First-principles data

Task: estimate the rev-vdW-DF2 result for atomic Zn adsorbed on Ru(0001) precovered with 15.7 Zn per nm² (1.59 nm² cell) (remark: this method missed its lab check on clean surfaces; the clean surface's cell may differ in width).
Answer: change in adsorbate binding energy from the clean surface (positive = weakened, negative = strengthened) 1.08 eV

Task: estimate the rev-vdW-DF2 result for MoCp2Cl2 adsorbed on Mo(110) precovered with 9.1 CO per nm² (1.75 nm² cell) (remark: this method missed its lab check on clean surfaces; an adsorbed state may be short-lived; it may split as it lands; it binds differently on the clean surface).
Answer: change in adsorbate binding energy from the clean surface (positive = weakened, negative = strengthened) 1.17 eV

Q: What does optB88-vdW//rev-vdW-DF2 give for Rh(Me-amd)(CO)2 adsorbed on Rh(111) precovered with 10.2 Si per nm² (1.57 nm² cell, Me-amd: N,N'-dimethylacetamidinate) (remark: the same calculation in rev-vdW-DF2 missed its lab check on clean surfaces; the surface itself rearranges; a ligand is bound by another atom than usual; it binds differently on the clean surface)?
A: The change in adsorbate binding energy from the clean surface (positive = weakened, negative = strengthened) is 0.04 eV.